Calculated properties

With DFT (r2SCAN), we obtain for substitutional aluminum on the zinc site neighboring substitutional nitrogen on the oxygen site in InGaZnO4 (space group P2/m) (Ga and Zn ordered in rows, charge 0, on the O site with 2 Ga at 1.89 to 1.90 Å and 2 Zn at 1.99 to 2.34 Å, atom: Ga with 1 N at 1.89 Å and 3 O at 1.89 to 1.90 Å, 1.9 Å from the defect) a net Bader charge on Ga in the ground state of 1.81 e and a Bader charge difference Δq of Ga (defective minus pristine crystal) of -0.12 e.
With DFT (r2SCAN), we obtain for substitutional germanium on the gallium site in monoclinic Ga2O3 (charge +1, on the Ga site with 4 O at 1.84 to 1.87 Å, atom: Ga with 4 O at 1.83 to 1.88 Å, 3.1 Å from the defect) a net Bader charge on Ga in the ground state of 1.92 e and a Bader charge difference Δq of Ga (defective minus pristine crystal) of 0.01 e.
With DFT (r2SCAN), we obtain for a copper interstitial in wurtzite GaN (space group P6_3mc) (charge +1, atom: Ga with 4 N at 1.90 to 2.05 Å and 1 Cu at 2.37 Å, 2.4 Å from the defect) a net Bader charge on Ga in the ground state of 1.57 e and a Bader charge difference Δq of Ga (defective minus pristine crystal) of -0.04 e.
Calculations on an arsenic–gallium divacancy in cubic GaAs (charge 0, atom: Ga with 3 As at 2.39 to 2.40 Å, 3.0 Å from the defect) with DFT (r2SCAN) yield a net Bader charge on Ga in the ground state of 0.62 e and a Bader charge difference Δq of Ga (defective minus pristine crystal) of -0.05 e.